compound, symmetry, functional, modulus of elasticity in shear [GPa], E [GPa]
YUO4, Fddd, DFT (r2SCAN), 86, 221